Calculated properties

compound; symmetry; functional; remark; result
IrSe₂ (iridium diselenide); Pnma, no. 62; r2SCAN+SOC; The undoped crystal's own electrons and holes change the coefficient by 10 μV/K or more up to 10²¹ per cm³ at 300 K, up to 10²¹ at 600 K and up to 10²¹ at 900 K, and the second set's often at heavier doping and lower temperature too. Those values hang on the overlap, and on giving electrons and holes the same relaxation time. r2SCAN can close a real gap; Seebeck coefficient S_c of the undoped material at 300 K -18 μV K⁻¹
Nb₂NiSe₂S₄; C2/m, no. 12; HSE06+SOC; -; "zero-doping Seebeck coefficient at 300 K in the second most conductive principal direction 2 μV K⁻¹; zero-doping Seebeck coefficient at 900 K in the second most conductive principal direction -3 μV K⁻¹"
TaPtTe₅; Cmcm, no. 63; r2SCAN+SOC; The undoped crystal's own electrons and holes change the coefficient by 10 μV/K or more up to 10²¹ per cm³ at 300 K, up to 10²¹ at 600 K and up to 10²¹ at 900 K, and the second set's often at heavier doping and lower temperature too. Those values hang on the overlap, and on giving electrons and holes the same relaxation time. r2SCAN can close a real gap; "Seebeck coefficient S_c of the undoped material at 300 K -4 μV K⁻¹; Seebeck coefficient S_c of the undoped material at 600 K -8 μV K⁻¹; Seebeck coefficient S_c of the undoped material at 900 K -15 μV K⁻¹"
antiperovskite Sr₃GeO; Pnma, no. 62; HSE06+SOC; -; "undoped thermopower at 900 K with ∇T along a 9 μV K⁻¹; Seebeck coefficient S_c of the undoped material at 900 K 41 μV K⁻¹"